When a Zn atom (bonded to 4 O; 3.29 Å from the defect) at an O vacancy (charge +2; the missing O was bonded to 4 Zn; nearest metals Zn at 2.4 Å, Zn at 2.5 Å, Zn at 2.6 Å, Zn at 2.6 Å and Zn at 3.3 Å) in amorphous In-Zn oxide (In:Zn = 1:3) is calculated with HSE06 on r²SCAN geometries (remark: such values missed their lab check; a learned potential made the glass; includes a lasting rearrangement of the glass), the ⁶⁷Zn quadrupolar coupling constant C_Q is 18.2 MHz.
We ran r2SCAN on a Zn atom (bonded to 4 O at 1.91 to 2.08 Å) in In-Ga-Zn oxide (amorphous, 1:1:2 metal atomic ratio) (defect-free quenched configuration #3) (remark: such values missed their lab check; a learned potential made the glass; the sign means little, as η is near 1) and found that its ⁶⁷Zn quadrupolar coupling constant C_Q is 17.9 MHz and its quadrupolar asymmetry is 0.97.